Simulation summary

HSE06 predicts that KAgBaCl4 [P21/m] has a calculated band gap E_g of 4.65 eV.